| Crystal | Symmetry | Method | Bulk modulus [GPa] |
|---|---|---|---|
| orthorhombic Sc$_{7}$SbSe$_{5}$ | Cmcm, no. 63 | r2SCAN+rVV10 | 87 |
| KInS2 | P63/mmc | r2SCAN | 50 |
| orthorhombic Nd$_{6}$P$_{4}$Te | Cmcm, no. 63 | r2SCAN | 68 |
| orthorhombic AgLaBaTe$_{3}$ | Cmcm, no. 63 | r2SCAN | 34 |